{"compound": "ordered NaInSi0.5Ge1.5O6", "space_group": "No. 1", "method": "LDA", "m_e* [m_0]": 0.34}
{"compound": "CuZn2AlTe4 (copper zinc aluminum telluride)", "space_group": "No. 121", "method": "r²SCAN", "m_e* [m_0]": 0.13}
{"compound": "BaCuBiTe3 (barium copper bismuth telluride)", "space_group": "No. 11", "method": "GGA-PBEsol", "m_e* [m_0]": 0.21}
{"compound": "Hg2SSe4TeZn4", "space_group": "No. 8", "method": "r²SCAN", "remark": "doubtful: the gap is so narrow that the bands may be inverted", "m_e* [m_0]": 0.07}
{"compound": "SSe5Sn2Zr", "space_group": "No. 156", "method": "r²SCAN+rVV10", "m_e* [m_0]": 0.45}
{"compound": "Tl2NaRhF6 (thallium sodium rhodium fluoride)", "space_group": "No. 225", "method": "r²SCAN+rVV10", "m_e* [m_0]": 1.02}
{"compound": "Ba2FeH6", "space_group": "Fm-3m", "method": "HSE", "m_e* [m_0]": 1.26}
{"compound": "Cs2LiRhBr6 (cesium lithium rhodium bromide)", "space_group": "No. 164", "method": "MN15-L", "m_e* [m_0]": 1.19}
{"compound": "Mg3Cd2ZnTe6", "space_group": "P3m1", "method": "r²SCAN+D3(BJ)-ATM", "m_e* [m_0]": 0.16}
{"compound": "CsK2I3", "space_group": "P-3m1", "method": "GGA-PBEsol", "m_e* [m_0]": 0.33}
{"compound": "S3Sc4SeTe3", "space_group": "No. 5", "method": "r²SCAN", "m_e* [m_0]": 0.34}
{"compound": "LaRhF6", "space_group": "R-3", "method": "r²SCAN", "remark": "doubtful", "m_e* [m_0]": 2.15}